Within r2SCAN+rVV10, chalcopyrite GaAgSe2 (I-42d, tetragonal) is found to have a modulus of elasticity in shear of 15 GPa and an E of 41 GPa.

Within DFT-r2SCAN, Ni6ZrHf (P-6m2, hexagonal) is found to have a modulus of elasticity in shear of 83.2 GPa and an E of 219 GPa.